the aqueous cleavage of the Si-O bond of Si(OH)3-OH by water (helped by ethylenediamine) (associative attack at 1 molar etchant, with 3 more water molecules included explicitly) was studied in r2SCAN-D4/SMD//B3LYP-D4 (remark: this method missed its lab check; the change with temperature is unreliable), where its log10 of the Eyring rate constant per bond (s⁻¹) at 80 °C and 1 M etchant equals 5.1.

inward migration of atomic oxygen at the (10-11) surface of ruthenium (most weakly bound atom of a 15.1 atoms/nm² O adlayer (10 per cell), the rest remaining adsorbed, from its most stable subsurface site within 2.15 Å of the surface to its most stable site at a depth of 2.15–4.3 Å) was studied in RPBE + harmonic transition-state theory on rescaled rev-vdW-DF2 geometries and vibrations (remark: not checked against measurements), where its lg(k/s⁻¹) at 200 °C equals -9.6, its lg(k/s⁻¹) at 300 °C equals -5.6 and its lg(k/s⁻¹) at 400 °C equals -2.8.

A C atom (in a molecule with no bond to the surface; bonded to 3 H and Hf) of intact adsorbed Hf(MeCp)2Me(OMe) on hydroxylated α-Al2O3(0001), with 15.3 bridging OH per nm² (coverage 0.73 per nm²) was studied in HSE06 ΔSCF on r2SCAN+rVV10 geometries (remark: not checked against measurements), where its core-level C 1s binding-energy shift (relative to C bonded to 3 H and Hf in gaseous Hf(MeCp)2Me(OMe)) equals -0.55 eV.

A Pt atom occupying an Al lattice site in aluminum nitride (charge 0, spin 3/2, about C3v symmetry, nucleus: Pt with 4 N at 2.09 to 2.10 Å, part of the defect and with the most spin) was studied in DD-PBE0 on HSE06 geometries (remark: transition-metal guests' couplings missed their lab check; much of the isotropic part may be the PAW potential's error; the orbital term is left out, and may be large), where its isotropic hfcc for ¹⁹⁵Pt equals -947 MHz.

Within PBE0-D3(BJ) on r2SCAN+rVV10 geometries, one H2 molecule in amorphous GeO2 (at one cell's lowest site, centred 3.01 Å from the nearest atom of the undisturbed glass, closest contact H to O 2.75 Å) (remark: not checked against measurements; a learned potential made the glass) is found to have an E(host + dissolved gas) − E(host) − E(free gas) of -0.17 eV.

Al(CH3)3 adsorbed on Al-terminated γ-TiAl(110) precovered with 17.5 F per nm² (1.37 nm² cell) was studied in rev-vdW-DF2 (remark: this method missed its lab check on clean surfaces; the surface itself rearranges; an adsorbed state may be short-lived; the layer has a lower arrangement that the search missed; the search may have missed a lower arrangement of the layer; may include a further rebuilding of the surface), where its surface binding energy of the adsorbate, Eb (negative if bound) equals -0.79 eV.

The reaction O-H* + AlMe3 → O-AlMe2* + CH4 (first ligand exchange) on hydroxylated HfO2(-111) (monoclinic) with 2.3 terminal OH, 2.3 bridging OH and 2.3 H2O per square nanometre (1.31 nm² supercell) was studied in transition-state theory on HSE06-D3(BJ)//r2SCAN+rVV10 (remark: r2SCAN+rVV10 missed its lab check on barriers; other bonds change too), where its log10 of the rate constant in s⁻¹ from the adsorbed state at 100 °C equals 7.5, its log10 of the rate constant in s⁻¹ from the adsorbed state at 200 °C equals 8.8, its log10 of the rate constant in s⁻¹ from the adsorbed state at 300 °C equals 9.6 and its log10 of the rate constant in s⁻¹ from the adsorbed state at 400 °C equals 10.2.

Within B2GP-PLYP-D3(BJ)//ωB97X-D3(BJ), the gas-phase dissociative electron attachment e⁻ + ScH(iPr)2 → ScH(iPr) + iPr⁻ (remark: not checked against measurements) is found to have a thermochemical threshold at 0 K of 3.05 eV.

The band of the bend of CH bonded to two C and Ru (mixed with the C-C stretch of CH bonded to two C and Ru; the highest in wavenumber of 6 such; 2 modes per cell) at the reacting site after the step RuCp2 → Ru(C5H5)* + C5H5* on adsorbate-free Al(111) (1.1 nm² surface cell) was studied in r2SCAN+rVV10 (remark: such values missed their lab check in r2SCAN+rVV10; the product may have lower forms), where its harmonic vibrational frequency (intensity-weighted average) equals 1436 1/cm and its harmonic vibrational frequency upon H-to-D isotopic substitution equals 1318 1/cm.

the first intermediate in the aqueous oxidation of the Ge-Si bond of Ge(OH)F2-SiH3 (a cluster model of SiGe) by HO2⁻ (3 further explicit waters, etchant at 1 mol/L, multistep oxidation; at this point: adduct) was studied in ωB97M-V/SMD//B3LYP-D4, where its Wiberg bond index (WBI) for the Ge-Si bond to the departing group equals 0.90, its IAO partial charge of the central Ge equals 1.39 e and its intrinsic atomic orbital (IAO) charge of the departing silicon equals 0.43 e.

Substitutional Se in diamond (carbon) (net spin moment: 1 μB for charge -1, 0 μB for charge -2, metastable defect configuration for charge -1) was studied in r2SCAN (remark: such values missed their lab check), where its E(q = -1, Req of q = -2) − E(q = -1, Req of q = -1) equals 0.54 eV, its HR factor, q = -1, starting at the q = -2 geometry equals 11, its effective vibrational energy ħΩ of the charge -1 state along the -1/-2 configuration coordinate equals 50 meV, its E(q = -2, Req of q = -1) − E(q = -2, Req of q = -2) equals 0.63 eV, its HR factor, q = -2, starting at the q = -1 geometry equals 12 and its effective vibrational energy ħΩ of the charge -2 state along the -1/-2 configuration coordinate equals 53 meV.

Within r2SCAN+rVV10, V_O near the SiO2/Si0.75Ge0.25(001) interface, Si0.75Ge0.25 strained to Si (0.9 Å into the Si0.75Ge0.25 from interface 1, total charge 0, reaction: among the atoms of Si-Si + NH3, a step that breaks N-H and forms Si-H) (remark: one path at one site in one model; not checked against measurements) is found to have an EFS − EIS of -0.38 eV.

Within r2SCAN molecular dynamics, one impact of a neutral 5 eV F atom on Si(100)-(2×1) with Br-saturated dimers (1 Br on each dimer Si) (normal incidence at 0 K, aimed 0.1 Å off the highest Si, the path missing an Br 2.1 Å above the top by 0.77 Å and a top-level Si by 0.10 Å, z measured downward from the host's highest atom, negative above it) (remark: one trajectory, not a mean) is found to have an increase in potential energy at t = 1.2 fs of -0.45 eV, an increase in potential energy at t = 9.7 fs of -0.55 eV, an increase in potential energy at t = 18 fs of -0.68 eV, an increase in potential energy at t = 26.5 fs of 0.82 eV, an increase in potential energy at t = 31.2 fs of 2.79 eV and an increase in potential energy at t = 40.4 fs of -0.14 eV.

A F atom occupying an O lattice site complexed with a Li atom occupying a Ga lattice site in β-gallium oxide (charge +1, spin 1, on the Ga site with 4 O at a mean 1.84 Å and the O site with 3 Ga at a mean 1.91 Å, about Cs symmetry, nucleus: Ga with 4 O at 1.83 to 1.86 Å, 3.31 Å from the atom with the most spin, mean of 2 alike) was studied in r2SCAN on HSE06 geometries, where its nuclear quadrupole coupling constant (NQCC) of gallium-69 equals 17.1 MHz and its site spin magnetisation (Voronoi-cell integration) equals -0.002 electrons.

Hf on Si's site next to interstitial F in alpha-quartz SiO2 (P3221) (net spin 1 μB at charge 0 and 0 μB at charge -1, in a metastable form at charge 0) was studied in r2SCAN (remark: from an extrapolated curve; such values missed their lab check), where its E(q = 0, Req of q = -1) − E(q = 0, Req of q = 0) equals 0.95 eV and its HR factor, q = 0, starting at the q = -1 geometry equals 23.

A Zn atom (bonded to 4 O at 1.90 to 2.29 Å) in amorphous In-Ga-Zn oxide (In:Ga:Zn = 3:1:1) (defect-free, quenched sample 7) was studied in HSE06 on r2SCAN geometries (remark: such values missed their lab check; a learned potential made the glass), where its C_Q(⁶⁷Zn) equals 38.3 MHz.

Rh on Si's site in 4H-SiC (P63mc) (4H polytype, charge 0, spin 1/2, on the hexagonal site of Si, about Cs symmetry, nucleus: Rh with 4 C at 1.98 to 2.06 Å, part of the defect and with the most spin) was studied in PBEsol on HSE06 geometries, where its site spin magnetisation (Voronoi-cell integration) equals 0.345 electrons.

An In atom (bonded to 6 O; 3.71 Å from the defect) at an O vacancy (charge +2; the missing O was bonded to 1 In, 1 Ga and 2 Zn; nearest metals Zn at 2.2 Å, Ga at 2.3 Å, Zn at 2.4 Å, In at 2.6 Å and Zn at 3.4 Å) in a-InGaZnO (In:Ga:Zn = 2:1:3) was studied in LAK on r2SCAN geometries (remark: such values missed their lab check, which had only other elements; a learned potential made the glass), where its indium-115 quadrupolar coupling C_Q equals -225 MHz.

An O atom (bonded to 4 Zn at 1.92 to 1.99 Å) in amorphous In-Zn oxide (In:Zn = 1:5) (defect-free, quenched sample 4) was studied in r2SCAN (remark: such values missed their lab check; a learned potential made the glass), where its ¹⁷O NMR quadrupolar coupling parameter C_Q equals 2.51 MHz and its electric-field-gradient (EFG) asymmetry η equals 0.12.

An O atom (bonded to 4 Zn; 3.01 Å from the defect) at an O vacancy holding one H (charge +1; as H on metal; the missing O was bonded to 1 In and 3 Zn; nearest metals Zn at 1.8 Å, In at 2.1 Å, Zn at 2.5 Å, Zn at 2.6 Å and Zn at 2.9 Å) in amorphous In-Zn oxide (In:Zn = 1:3) was studied in r2SCAN (remark: not checked against measurements; a learned potential made the glass; without the cell's charged background, about 0.2 eV higher per unit of positive charge; with the core hole its sign may differ), where its O 1s XPS binding energy shift (initial-state approximation) referenced to the mean of all O sites in the defect-free film equals 0.58 eV and its O 1s BE shift (initial state only, same atom, defective minus pristine) equals 0.08 eV.

Within r2SCAN, Hf on Zr's site next to interstitial O in monoclinic ZrO2 (P21/c) (charge +2) (remark: such values missed their lab check, which had only other elements) is found to have an initial-state Zr 3d core-level binding energy shift relative to the pristine crystal for an atom 2.6 Å from the defect center of 0.41 eV, an initial-state Zr 3d core-level binding energy shift relative to the pristine crystal for an atom 3.1 Å from the defect center of 0.64 eV and an initial-state Zr 3d core-level binding energy shift relative to the pristine crystal for an atom 3.2 Å from the defect center of 0.52 eV.

A Ga atom (bonded to 5 O; to 4 O without the defect; 2.85 Å from the defect) at interstitial H (charge -1; as H on metal; nearest metals Zn at 1.7 Å, Ga at 1.7 Å, Ga at 2.8 Å, Ga at 3.0 Å and Ga at 3.4 Å) in amorphous gallium zinc oxide with an atomic Ga:Zn ratio of 2:1 was studied in HSE06 on r2SCAN geometries (remark: such values missed their lab check; a learned potential made the glass; usually not the lowest form at this charge), where its nuclear quadrupole coupling constant C_Q of ⁷¹Ga equals 25.1 MHz.

Sn diffusing by the vacancy mechanism in cubic TiRu (Pm-3m) (Ti-site substitutional–vacancy pair, vacancy also on the Ti site) was studied in RPBE on r2SCAN geometries (remark: not checked against measurements; an upper bound; activation energies built on it missed their lab check), where its migration barrier in all three dimensions equals 2.49 eV and its highest transition-state energy among the impurity hops, referenced to the ground-state impurity–vacancy complex equals 2.35 eV.

a missing O atom with added H near the Al2O3-on-In-terminated-InAs(001) interface (0.4 Å into the amorphous Al2O3 from interface 1, the upper cation-terminated (001) face of InAs against Al2O3) was studied in r2SCAN (remark: one site in one model; includes a wider rearrangement of the stack; not checked against measurements), where its energy released on binding a free H atom, with the defect in charge state +1 both before and after equals 3.22 eV.